{"compound": "a-SiO₂/largely crystalline HfO₂ with a dipole layer of mixed oxide, 75% Al plus 25% Po", "method": "r²SCAN", "remark": "a learned potential made the glass", "added thickness [Å]": 2.230, "energy per cation relative to the crystalline oxide [eV]": 0.273}
{"compound": "amorphous SiO2/largely crystalline HfO2 with an oxide layer of 50% P and 50% W", "method": "r²SCAN", "remark": "a learned potential made the glass", "added thickness [Å]": 4.156, "energy per cation relative to the crystalline oxide [eV]": -0.306}
{"compound": "amorphous SiO₂/largely crystalline HfO₂ with a layer of Na oxide", "method": "r²SCAN", "remark": "a learned potential made the glass", "added thickness [Å]": 1.548, "energy per cation relative to the crystalline oxide [eV]": -1.287}